Within r²SCAN, BaSr3SbBr5 (space group Imm2) (-2.4% biaxial strain in the (010) plane) is found to have an energy relative to the unstrained cell of 7.474 meV/atom and a mean in-plane stress, positive in tension of -1.362 GPa. Within SCAN, CSi7 (space group #25) (+1.2% [010] uniaxial strain) is found to have an energy relative to the unstrained cell of 1.668 meV/atom and a uniaxial stress, positive in tension of 2.542 GPa. MgO2Zn (space group #156) (+2% (0001) biaxial strain, out-of-plane dimension fixed) was studied in DFT-LDA, where its energy relative to the unstrained cell equals 9.383 meV/atom and its mean in-plane stress, positive in tension equals 6.256 GPa. Within PET-MAD-S 1.6 (machine-learned potential), Cd2STe (space group #115) (+1.2% [100] uniaxial strain) is found to have an energy relative to the unstrained cell of 0.437 meV/atom and a uniaxial stress, positive in tension of 0.411 GPa.